[r2SCAN meta-GGA] tetragonal Ru2Al3 (I4/mmm, No. 139), Sc diffusion via vacancies, substitutional on the Ru site, paired with V_Ru (remark: a structure wasn't relaxed in its final electronic state): net Bader charge of the Sc atom in the transition state = 1.40 e, m_Sc at the TS = 0 μ_B, transition-state relaxation volume = 14.1 Å3, shortest Sc-Al interatomic distance at the saddle point = 2.68 Å, shortest Sc-Ru interatomic distance at the saddle point = 2.85 Å
[r2SCAN meta-GGA] wurtzite gallium nitride, Sc–Li defect pair (Sc_Ga–Li_i), charge +1, atom: Sc with 4 N at 2.05 to 2.08 Å, part of the defect: net Bader charge on Sc in the ground state = 1.88 e
[r2SCAN meta-GGA] cubic platinum dialuminide (Fm-3m, No. 225), Sc diffusion via vacancies, substitutional on the Al site, paired with V_Al: net Bader charge of the Sc atom in the transition state = 1.64 e, m_Sc at the TS = 0 μ_B, transition-state relaxation volume = 3.1 Å3, shortest Sc-Pt interatomic distance at the saddle point = 2.61 Å, shortest Sc-Al interatomic distance at the saddle point = 3.03 Å
[r2SCAN meta-GGA] HfZrO4 (Pc), F on O's site next to Sc on Hf's site, polar orthorhombic phase, Hf and Zr in alternate (001) planes, charge 0, on the O site with 2 Hf at 2.04 to 2.13 Å and 1 Zr at 2.17 Å, atom: Sc with 6 O at 2.11 to 2.31 Å and 1 F at 2.15 Å, part of the defect: net Bader charge on Sc in the ground state = 2.13 e
[r2SCAN meta-GGA] one Sc atom dissolved in the fluorosilicate dielectric (SiOF) with 7% F, q = +1, average of the lowest-energy sites of the cells (remark: the glass is a bond-switching model): q_Bader(Sc) = 2.01 e, net spin moment = 0.0 μ_B
[r2SCAN meta-GGA] cubic magnesium oxide (Fm-3m, No. 225), B–Sc defect pair (B_Mg–Sc_Mg), charge +2, atom: Sc with 6 O at 2.05 to 2.17 Å, part of the defect: net Bader charge on Sc in the ground state = 2.02 e
[r²SCAN+rVV10] one Sc atom on suspended single-layer 1H-WSe2 with a vacancy cluster of one W plus three nearest-neighbour Se atoms, cut from the top face, where the adatom comes to rest after approaching the upper face: q_Bader(Sc) = 1.54 e, μ_Sc (Hirshfeld) = 0.10 μ_B, net spin moment = 1 μ_B, shortest Sc–Se interatomic distance = 2.58 Å, shortest Sc–W interatomic distance = 2.86 Å